sapphire (alumina), Zr–Hf defect pair (Zr_Al–Hf_Al), charge -1, spin 1/2, about C1 symmetry, nucleus: O with 3 Al at 1.83 to 2.12 Å and 1 Hf at 2.12 Å, 3.29 Å from the atom with the most spin / PBEsol on HSE06 geometries / isotropic ¹⁷O hyperfine coupling a: -3.58 MHz / axial ¹⁷O hyperfine coupling b (A∥ = a + 2b): -3.99 MHz / quadrupole coupling eQVzz/h of ¹⁷O: 2.55 MHz / net spin on the atom (in its Voronoi cell): 0.048 electrons